We ran ωB97X-D3(BJ) on TiI4 + GeH3 → TiI3 + GeH3I (abstraction, gas phase) and found that its r(Ti–I) of the reacting bond in the first reactant is 2.49 Å, its Mayer's bond order for the reacting titanium-iodine bond in the first-listed reactant is 1.33 and its Ti Hirshfeld charge (first reactant) is 0.17 e.
When the reaction Mo(CH2CHCH2)Cp(CO)2* → Mo(CH2CHCH2)(CO)2* + (Cp)* on Mo(321) precovered with 10.8 O per nm² (cell cross-section 1.67 nm^2) is calculated with r2SCAN+rVV10//rev-vdW-DF2 (remark: the same calculation in rev-vdW-DF2 missed its lab check on clean surfaces' barriers; an adsorbed state may be short-lived; it may split as it lands; the barrier may be far too high, as the path may not begin at the reactant's lowest pose; the layer rearranges into a higher form than its reference, and a lower one may exist; the path may rise further; only an estimate, as no saddle converged), the transition-state energy relative to the adsorbed reactant is 0.91 eV.
We ran DFT (r2SCAN) on an O atom (bonded to 1 Ga and 3 Zn; 2.88 Å from the defect) at an O vacancy holding one H (charge -1; as H on metal; the missing O was bonded to 1 Ga and 3 Zn; nearest metals Ga at 1.8 Å, Zn at 2.1 Å, Zn at 2.2 Å, Zn at 2.8 Å and Zn at 3.2 Å) in a-Ga-Zn-O (cation ratio Ga:Zn = 1:2) (remark: such values missed their lab check; a learned potential made the glass; metals trap two of the electrons, and in HSE06 such forms are almost never as stable as charge +1) and found that its ¹⁷O quadrupolar coupling constant C_Q is -2.44 MHz and its η (EFG) is 0.82.
When Hf on Si's site next to Si on N's site in β-Si3N4 (space group P63/m) (in its lowest form at each charge) is calculated with DFT (r2SCAN) (remark: the pair may not be bound; not checked against measurements), the lowest principal value of the defect elastic dipole, q = -1, Fermi energy at the valence-band maximum (expansion positive) is 13.4 eV, the intermediate principal value of the elastic dipole tensor (positive = expansive) for charge state -1, Fermi level at the VBM is 19.7 eV and the elastic dipole tensor, max. principal value (q = -1, EF at VBM, > 0 for expansion) is 35.7 eV.
We ran r2SCAN+rVV10 on a lone Mo adatom on the In-alloyed Al(111) surface, with In in 25% of top-layer sites (remark: the adatom is metastable, as it's lower once it enters or rearranges the surface; functionals disagree on its spin; the added element's arrangement is assumed) and found that its energy change on exchange with a top-layer atom is -2.783 eV.
When the Y-Y pair (Y_Hf–Y_Hf) in hafnon (hafnium silicate) (charge 0, spin 1, about C2h symmetry, nucleus: Si with 4 O at 1.59 to 1.68 Å, 1.68 Å from the atom with the most spin, mean of 2 alike) is calculated with DD-PBE0 on HSE06 geometries, the net unpaired spin inside the atomic Voronoi polyhedron is -0.013 electrons.
When the reaction Co(Cp)* → Co(cyclo[CCHCHCHCH])* + H* on Co/Si-terminated CoSi2(110) is calculated with RPBE//rev-vdW-DF2, the transition-state energy relative to the adsorbed reactant is 0.93 eV.
We ran HSE06 ΔSCF on r2SCAN+rVV10 geometries on a surface Hf atom (bonded to 6 O, and to Cl of the adsorbate; 1.1 Å below the adsorbate-free surface's top heavy atom; one of 2 alike) beside reacted AlCl3 (split into AlCl2 (on Hf and O) and Cl (on Hf)) on hydroxylated (001) face of monoclinic-phase HfO2 bearing 7.6 bridging OH groups per square nanometer (surface concentration Γ = 0.95 nm⁻²) (remark: its lab check passed, but had no case like this; other products may be lower; less sure for a transition metal in a compound) and found that its binding energy offset of the hafnium 4f7/2 photoemission peak from the substrate's own peak is -0.04 eV.